DFT results

1. Zn/Ta co-doped rocksalt AlN with 25% Zn and 12.5% Ta on the cation sites, fully relaxed Al30Zn12Ta6N48 supercell, one special quasi-random structure: DFT (r2SCAN) (remark: the same calculation in r2SCAN+rVV10 missed its lab check) energy relative to the wurtzite-type (B4) structure 352.3 meV per formula unit
2. Cu2O(100) with 5.6 bridging OH per nm² (a model of copper's native oxide), reaction O-H* + MoO2Br2 → O-MoO2Br* + HBr, 1.43 nm² cell, gas at 10 Pa: transition-state theory on optB88-vdW//r2SCAN+rVV10 (remark: not checked against measurements) −kB d ln k_des/d(1/T) of the gaseous product at 250 °C 0.38 eV, log10 k_des (k_des in s⁻¹) for the gaseous product at 250 °C 11.3
3. Si(100)-(2×1), with one I on each dimer atom, etch step (*Si)2(*SiI)SiI + I2(g) → (*Si)(*SiI)SiI2 + *SiI (I2 breaking the Si-Si back bond), 1.18 nm² cell: r2SCAN+rVV10 (remark: includes the strain of a crowded layer) ΔE_ZPE, adsorbed reactant to TS 0.00 eV, zero-point correction to the barrier measured from the separated reactants 0.01 eV, zero-point energy correction to the adsorption energy prior to reaction 0.01 eV
4. amorphous InGaZnO4 of low density (5.24 g/cm³), O atom (bonded to 1 In, 1 Ga and 1 Zn; 3.03 Å from the defect) at interstitial H (charge -1; as H on metal; nearest metals Zn at 1.8 Å, In at 1.9 Å, In at 2.8 Å, Ga at 2.8 Å and In at 3.1 Å): LAK on r2SCAN geometries (remark: such values missed their lab check; a learned potential made the glass; usually not the lowest form at this charge) C_Q (e²qQ/h) of ¹⁷O 4.03 MHz
5. Si-substituted HfO2 with the tetragonal P42/nmc structure and an Si cation fraction of 6.25%, epitaxial constraint: polar phase (001), biaxial strain -3%, orientation of lowest energy for this phase, 1 SQS, Hf30Si2O64: r2SCAN+rVV10 (remark: the tetragonal cell is distorted, and is tetragonal only on average) density (ρ) 10.286 g/cm^3, effective polar vibrational mode frequency 263 cm^-1
6. Lu_Ga at the 180° (21-30) domain wall in wurtzite GaN, IDB* inversion domain boundary, kinks every 2½ unit cells, wall step by motion of these kinks, defect charge 0, 1 defect per 87 Å² of wall: LDA on r2SCAN+rVV10 geometries (remark: not checked against measurements) binding energy of the defect to the domain wall, positive for attraction 0.113 eV, absolute value of the defect energy difference between the two domains 0.000 eV
7. vacancy of Pb at the head-to-tail 90° domain wall on (101) in tetragonal PbTiO3, one defect per 89 Å² of domain wall, in charge state -2, at reduced coordinates (0, 0, 0) of the nonpolar parent cell: r2SCAN+rVV10 (remark: not checked against measurements; the periodic cell distorts the wall's potential step; uncorrected for its images' field, which can attract the wall; a lower bound) Ea for domain-wall motion past the defect (overall, easy direction) 0.154 eV, overall DW propagation barrier across the defect site (harder direction) 0.246 eV
8. wurtzite-type AlN with B substituting 25% of the cations in c-axis-oriented columns, Al36B12N48 cell relaxed to zero stress, spatially uniform P reversal passing through the layered hexagonal configuration: DFT (r2SCAN) (remark: not checked against measurements) energy barrier for polarization reversal 470.1 meV per formula unit, end-point energy difference of the switching path (final minus initial) at fixed dopant arrangement 0.0 meV per formula unit